| Formula | Symmetry | Case | Theory | Calculated smallest valence-to-conduction band gap at the same k-point [eV] |
|---|---|---|---|---|
| Pb6SeTe5 | C2/m | - | hybrid DFT (HSE06) | 1.100 |
| AgTlTe | Pnma, #62 | biaxial ε_∥ = -0.8%, (001) plane | PBE0 | 1.746 |